DFT results

WC-type MoN in P-6m2, Zn substituting for Mo, 12.5% Zn by DFT (PBEsol) → mean density of states in a window of roughly ±0.4 eV centred on EF 0.428 states/eV per atom
Ni4PtHf in F-43m, gold dopant on a platinum site, 1-in-4 replacement by DFT (PBEsol) → mean density of states in a window of roughly ±0.4 eV centred on EF 1.084 states/eV per atom
Pt4CaP2 in P42/mnm by LAK → mean density of states in a window of roughly ±0.4 eV centred on EF 0.432 states/eV per atom
Sc6PtSn2 in P31m, Sb substituting for Sn, 1 in 12 by SCAN+rVV10 → mean density of states in a window of roughly ±0.4 eV centred on EF 1.161 states/eV per atom
Ta5Ru6Pt in C2/m, neutral Ru vacancy (next to 1 Pt, 5 Ru and 7 Ta), 24-atom cell by r2SCAN meta-GGA → mean density of states in a window of roughly ±0.4 eV centred on EF 0.554 states/eV per atom
Ta7Ir in Pm-3, neutral Ta-on-Ir antisite, 32-atom cell by r2SCAN meta-GGA → mean density of states in a window of roughly ±0.4 eV centred on EF 0.863 states/eV per atom
Ru3CuAl8 in Immm by HSE06 hybrid DFT → mean density of states in a window of roughly ±0.4 eV centred on EF 0.175 states/eV per atom
BaBi4O6Cl2 in I4/mmm by HSE06+D3(BJ) → mean density of states in a window of roughly ±0.4 eV centred on EF 0.046 states/eV per atom
AlCuIrMg in F-43m by MS-B86bl (remark: doubtful: the k-mesh, or the interpolation on it, may be too coarse) → mean density of states in a window of roughly ±0.4 eV centred on EF 0.367 states/eV per atom
VNb4TaC3 in P1, neutral carbon vacancy (next to 4 Nb and 2 Ta), periodic cell with 36 atoms by r2SCAN meta-GGA (remark: doubtful: the average over energy may be far from the value at the Fermi level itself, and can even change the other way) → mean density of states in a window of roughly ±0.4 eV centred on EF 0.471 states/eV per atom
CoMnGe in P31m, neutral germanium vacancy (next to 6 Co and 3 Mn), periodic cell with 27 atoms by DFT (PBEsol) → mean density of states in a window of roughly ±0.4 eV centred on EF 0.801 states/eV per atom, spin polarization near EF -15.45 %, total spin magnetic moment of the cell 35 μ_B, largest single-site spin moment (m_max) 3.084 μ_B
Ag6SnSb in P4/mmm, Cd substituting for Sn, 1 in 4 by DFT-LDA (remark: doubtful) → mean density of states in a window of roughly ±0.4 eV centred on EF 0.306 states/eV per atom